Simulation summary

4H-SiC, F–O defect pair (F_C–O_i), 4H polytype, charge 0, spin 1/2, on the quasi-cubic site of C, about Cs symmetry, nucleus: Si with 4 C at 1.87 to 1.90 Å, 3.06 Å from the atom with the most spin by r2SCAN on HSE06 geometries (remark: probably depends on the cell's size) => net spin on the atom (in its Voronoi cell) 0.027 electrons
diamond cubic Si (Fd-3m), As on Si's site next to Pt on Si's site, charge -1, spin 1, about C3v symmetry, nucleus: Si with 3 Si at 2.34 to 2.36 Å and 1 As at 2.37 Å, 3.88 Å from the atom with the most spin, mean of 3 alike by HSE (remark: the ground state is unsure; sensitive to the k-mesh) => net spin on the atom (in its Voronoi cell) 0.022 electrons, net s spin on the atom (in its PAW sphere) 0.002 electrons, net p spin on the atom (in its PAW sphere) 0.007 electrons, net d spin on the atom (in its PAW sphere) 0.001 electrons
zinc-blende SiGe (F-43m), interstitial C, an ordered alloy, charge -1, spin 1/2, about Cs symmetry, nucleus: Si with 4 Ge at 2.40 to 2.49 Å, 5.86 Å from the atom with the most spin by HSE => net spin on the atom (in its Voronoi cell) 0.047 electrons, net s spin on the atom (in its PAW sphere) 0.008 electrons, net p spin on the atom (in its PAW sphere) 0.015 electrons
low quartz (SiO2), C–F defect pair (C_Si–F_O), charge 0, spin 1/2, about C1 symmetry, nucleus: Si with 4 O at 1.61 to 1.64 Å, 2.67 Å from the atom with the most spin by DD-PBE0 on HSE06 geometries => net spin on the atom (in its Voronoi cell) 0.004 electrons
HfO2 (Pca2_1), H–H defect pair (H_i–H_i), charge +1, spin 1/2, about C1 symmetry, nucleus: Hf with 7 O at 2.03 to 2.27 Å, 4.65 Å from the atom with the most spin by DD-PBE0 on HSE06 geometries (remark: this charge is never the stable one; the electron may be partly the host's own) => net spin on the atom (in its Voronoi cell) 0.008 electrons
corundum (Al2O3), O–O defect pair (O_i–O_i), charge +1, spin 1/2, about C1 symmetry, nucleus: Al with 5 O at 1.77 to 2.11 Å, 2.48 Å from the atom with the most spin by DD-PBE0 on HSE06 geometries => net spin on the atom (in its Voronoi cell) -0.003 electrons
β-Si3N4, Ge–H defect pair (Ge_Si–H_i), charge 0, spin 1/2, about Cs symmetry, nucleus: Si with 4 N at 1.71 to 1.77 Å, 2.77 Å from the atom with the most spin, mean of 2 alike by DD-PBE0 on HSE06 geometries (remark: this charge is never the stable one) => net spin on the atom (in its Voronoi cell) 0.002 electrons
zircon-type HfSiO4, oxygen divacancy (Va_O–Va_O), charge -1, spin 1/2, about C1 symmetry, nucleus: Si with 3 O at 1.69 to 1.70 Å, 3.02 Å from the atom with the most spin by DD-PBE0 on HSE06 geometries (remark: this charge is never the stable one) => net spin on the atom (in its Voronoi cell) 0.089 electrons